DFT results

hybrid DFT (HSE06) gives Hf(Mg)^× (4-fold site) in Mg4HfZrO8 [C2/m] (calculated in a cell of 28 atoms) a calculated widest gap near the Fermi level of 4.612 eV and a calculated gap between filled and empty levels of 0.790 eV.
HSE06@PBE gives calcite CaCO3 [R-3c] a calculated widest gap near the Fermi level of 7.247 eV and a calculated gap between filled and empty levels of 7.247 eV.